{"compound": "α-cristobalite SiO2 (101) with silanol number αOH = 4.9 nm⁻² (single silanols)", "system": "C atom (in a molecule with no bond to the surface; bonded to 3 H and C; one of 3 alike) of intact adsorbed AsEt3, 0.61 nm⁻² coverage", "method": "r²SCAN ΔSCF on r²SCAN+rVV10 geometries", "remark": "not checked against measurements", "core-level C 1s binding-energy shift (relative to C bonded to 3 H and C in gaseous AsEt3) [eV]": -0.32, "initial-state part of the C 1s shift (relative to C bonded to 3 H and C in gaseous AsEt3) [eV]": 0.38, "final-state (screening) part of the C 1s shift (relative to C bonded to 3 H and C in gaseous AsEt3) [eV]": -0.70}
{"compound": "pristine (-111) facet of m-HfO2", "system": "C atom (bonded to 3 H and N; C-N 1.45 Å; one of 7 alike) of intact adsorbed Zr(NMe2)4, 0.76 nm⁻² coverage", "method": "HSE06 ΔSCF on r²SCAN+rVV10 geometries", "remark": "not checked against measurements", "core-level C 1s binding-energy shift (relative to C bonded to 3 H and N in gaseous Zr(NMe2)4, a mean over 8 such atoms) [eV]": -0.33}
{"compound": "bare hexagonal La2O3(0001)", "system": "C atom (bonded to 3 H and Si; one of 3 alike) of intact adsorbed SiMe3(NMe2), coverage 0.83 per nm²", "method": "r²SCAN ΔSCF on r²SCAN+rVV10 geometries", "remark": "not checked against measurements; a little less sure, as it converged slowly", "core-level C 1s binding-energy shift (relative to C bonded to 3 H and Si in gaseous SiMe3(NMe2)) [eV]": -0.71, "final-state (screening) part of the C 1s shift (relative to C bonded to 3 H and Si in gaseous SiMe3(NMe2)) [eV]": -1.19}
{"compound": "F-terminated Si(100)-(2×1) (one F per dimer atom)", "system": "C atom (bonded to 3 H and C; one of 2 alike) of intact adsorbed AlMe2(OiPr), 0.85 nm⁻² coverage", "method": "PBEsol ΔSCF on r²SCAN+rVV10 geometries", "remark": "not checked against measurements; at best metastable, as a reacted form is lower", "core-level C 1s binding-energy shift (relative to C bonded to 3 H and C in gaseous AlMe2(OiPr)) [eV]": 0.44}
{"compound": "bare β-Ga2O3 (010) surface", "system": "C atom (in C5H7O2; bonded to O and 2 C; one of 2 alike) of reacted acetylacetone (enol) (split into C5H7O2 (on Ga) and H (on O)), 0.73 nm⁻² coverage", "method": "HSE06 ΔSCF on r²SCAN+rVV10 geometries", "remark": "not checked against measurements; the surface is metastable, as it has a lower form; other products may be lower; less sure, as electrons probably drifted into a level that the hole pulls down", "core-level C 1s binding-energy shift (relative to C bonded to O and 2 C in gaseous Hacac, C-O 1.25 Å, C-C 1.43 to 1.50 Å) [eV]": 0.53}
{"compound": "bare AlN(10-10)", "system": "C atom (bonded to H and 2 C, and to Al of the surface; C-C 1.41 to 1.48 Å, C-surface Al 2.31 Å) of adsorbed Pt(MeCp)Me3 (with a ligand detached from its metal), coverage 1.08 per nm²", "method": "r²SCAN ΔSCF on r²SCAN+rVV10 geometries", "remark": "not checked against measurements; partly dissociated, with a bond stretched by over 18%", "core-level C 1s binding-energy shift (relative to C bonded to H, 2 C and Pt in gaseous Pt(MeCp)Me3, 1.42, 1.43 and 2.33 Å from its heavy neighbours) [eV]": -0.77, "initial-state part of the C 1s shift (relative to C bonded to H, 2 C and Pt in gaseous Pt(MeCp)Me3, 1.42, 1.43 and 2.33 Å from its heavy neighbours) [eV]": 0.47, "final-state (screening) part of the C 1s shift (relative to C bonded to H, 2 C and Pt in gaseous Pt(MeCp)Me3, 1.42, 1.43 and 2.33 Å from its heavy neighbours) [eV]": -1.24}
{"compound": "monoclinic ZrO2", "space_group": "P21/c", "system": "nearest-neighbor C_O–C_O pair, charge 0, on the O site with 4 Zr at 2.15 to 2.27 Å and the O site with 3 Zr at 2.05 to 2.16 Å, atom: C with 1 C at 1.37 Å and 4 Zr at 2.16 to 2.52 Å, part of the defect", "method": "HSE06 ΔSCF on r²SCAN geometries", "remark": "such values missed their lab check", "core-level C 1s binding-energy shift (relative to interstitial C at charge +4) [eV]": -9.74}
{"compound": "pristine Ir(111)", "system": "C atom (in C7H9; bonded to 3 C, and to Ir of the surface) of the adsorbed product of the step Ru(EtCp)2 → Ru(EtCp)* + EtCp*, 0.98 nm⁻² coverage", "method": "r²SCAN ΔSCF on r²SCAN+rVV10 geometries", "remark": "not checked against measurements; the product may have lower forms", "core-level C 1s binding-energy shift (relative to C bonded to 3 C and Ru in gaseous Ru(EtCp)2, after adding the adsorbate-free surface's work function) [eV]": -0.05, "initial-state part of the C 1s shift (relative to C bonded to 3 C and Ru in gaseous Ru(EtCp)2, after adding the adsorbate-free surface's work function) [eV]": 2.29, "final-state (screening) part of the C 1s shift (relative to C bonded to 3 C and Ru in gaseous Ru(EtCp)2, after adding the adsorbate-free surface's work function) [eV]": -2.34}
{"compound": "bare C54-TiSi2(001)", "system": "C atom (in CH3AlCl2; bonded to 3 H and Al, and to Ti of the surface) of reacted AlMeCl2 (inserted into a surface bond), coverage 0.64 per nm²", "method": "RPBE ΔSCF on r²SCAN+rVV10 geometries", "remark": "not checked against measurements; the thin slab distorts; the surface is metastable, as it has a lower form; other products may be lower", "core-level C 1s binding-energy shift (relative to C bonded to 3 H and Al in gaseous AlMeCl2, after adding the adsorbate-free surface's work function) [eV]": -2.64}
{"compound": "anatase TiO2(101) fluorinated to 5.2 terminal and 5.2 bridging F per nm²", "system": "C atom (bonded to H and 2 C; one of 3 alike) of intact adsorbed pyridine, 0.86 nm⁻² coverage", "method": "PBEsol ΔSCF on r²SCAN+rVV10 geometries", "remark": "not checked against measurements", "core-level C 1s binding-energy shift (relative to C bonded to H and 2 C in gaseous pyridine, a mean over 3 such atoms) [eV]": 0.60}
{"compound": "amorphous Si2N2O surface with NH2, OH and NH densities of 1.7, 3.4 and 3.4 nm⁻², respectively", "system": "C atom (bonded to 3 H and C) of intact adsorbed butanal, 0.85 nm⁻² coverage", "method": "PBEsol ΔSCF on r²SCAN+rVV10 geometries", "remark": "not checked against measurements; one small patch, and a learned potential made the glass; the surface is metastable, as it has a lower form", "core-level C 1s binding-energy shift (relative to C bonded to 3 H and C in gaseous butanal) [eV]": -0.92}
{"compound": "wurtzite ZnO(10-10) hydroxylated to 3.0 terminal and 3.0 bridging OH plus 3.0 adsorbed H2O per nm²", "system": "C atom (in C2H6Ga; bonded to 3 H and Ga; one of 2 alike) of the adsorbed product of the step O-H* + GaMe3 → O-GaMe2* + CH4, 0.75 nm⁻² coverage", "method": "HSE06 ΔSCF on r²SCAN+rVV10 geometries", "remark": "not checked against measurements; the product may have lower forms", "core-level C 1s binding-energy shift (relative to C bonded to 3 H and Ga in gaseous GaMe3) [eV]": -1.01}